First-principles data

compound  system  method  remark  activation energy E$_a$ (reference: reactants adsorbed separately) [eV]
elementary step cyclo[CH(O)CH$_2$CH$_2$CHCHCH$_2$CH$_2$CH]* + O* -> cyclo[CCH(O)CH$_2$CH$_2$CHCHCH$_2$CH$_2$]* + OH* on the Rh(100) surface  -  optB88-vdW//rev-vdW-DF2  the same calculation in rev-vdW-DF2 missed its lab check  0.83
the reaction Ir(MeCp)(chd)* + O* → Ir(chd)* + cyclo[C(CH3)(O)CHCHCHCH]* on Ir(111) precovered with 5.0 O per nm²  1.61 nm² cell, chd: 1,3-cyclohexadiene  RPBE//rev-vdW-DF2  the path may rise further; only an estimate, as no saddle converged  2.11
reaction Mo(C6H6)2* + O* → Mo(C6H6)* + cyclo[CH(O)CHCHCHCHCH]* on Mo(321)  -  r²SCAN+rVV10//rev-vdW-DF2  the same calculation in rev-vdW-DF2 missed its lab check; an adsorbate's ring lies on the surface, and has nearly left its metal; the barrier may be far too high, as the path may not begin at the reactant's lowest pose; only an estimate, as no saddle converged  2.67
surface step RuOF$_4$* + Al* → RuOF$_3$* + AlF* on an Ru(0001) slab carrying 13.8 preadsorbed Al atoms per nm²  1.02 nm² surface supercell  optB88-vdW//rev-vdW-DF2  the same calculation in rev-vdW-DF2 missed its lab check on clean surfaces' barriers; an adsorbed state may be short-lived; it may split as it lands; the surface itself rearranges; the barrier may be too high, as the path starts above the reactants' lowest state; the barrier may be too low, as DFT didn't follow the whole path  1.22